SiGe (space group P-3m1), on the lattice of SiSn
functional: DFT (PBE)
lowest optical phonon at the zone centre (negative if imaginary): 91.44 cm⁻¹